Simulation summary

- silicon in Fd-3m, No. 227, (111) cleavage through a layer of interstitial H, Γ_H = 7.8 nm⁻² (1 per primitive 2D cell), cell charge q = 0, cleaved between atomic planes spaced by 2.36 Å: PBEsol on rescaled r2SCAN geometries (remark: not checked against measurements; the guests' form in the crystal is probably only metastable) change in relaxed ideal work of fracture per H atom (energy at the new surface minus that in the bulk, negative if embrittling) -2.27 eV, relative shift of the relaxed separation work from the pure-crystal value -87.3 %, energy per unit cross-sectional area to cleave into two relaxed surfaces 0.413 J/m^2
- ruthenium in P63/mmc, No. 194, (0001) cleavage through a layer of interstitial H, Γ_H = 31.58 nm⁻² (2 per primitive 2D cell), cell charge q = 0, cleaved between atomic planes spaced by 2.13 Å: PBEsol on rescaled r2SCAN geometries change in relaxed ideal work of fracture per H atom (energy at the new surface minus that in the bulk, negative if embrittling) -0.91 eV, relative shift of the relaxed separation work from the pure-crystal value -77.2 %
- aluminum nitride in P63mc, No. 186, (10-10) cleavage through a layer of interstitial H, wurtzite-type, 1 H per 2 planar primitive cells (3.24 at./nm²), electrically neutral cell, fracture through the 1.79 Å gap between atomic planes, Al and N in the outermost layer of each face: r2SCAN+rVV10 on r2SCAN geometries (remark: not checked against measurements; may depend on the slab's thickness) change in relaxed ideal work of fracture per H atom (energy at the new surface minus that in the bulk, negative if embrittling) -3.18 eV, relative shift of the relaxed separation work from the pure-crystal value -31.5 %, energy per unit cross-sectional area to cleave into two relaxed surfaces 3.59 J/m^2
- silicon carbide in P63mc, No. 186, (0001) cleavage through a layer of interstitial H, 4H phase, planar H concentration 12.2 at./nm², i.e. 1 per primitive surface unit cell, electrically neutral cell, plane spacing d = 1.89 Å at the cut, Si termination facing C termination: r2SCAN+rVV10 on r2SCAN geometries (remark: not checked against measurements; may depend on the slab's thickness; the guests by themselves already part the crystal) change in relaxed ideal work of fracture per H atom (energy at the new surface minus that in the bulk, negative if embrittling) -3.62 eV, relative shift of the relaxed separation work from the pure-crystal value -95.2 %, energy per unit cross-sectional area to cleave into two relaxed surfaces 0.358 J/m^2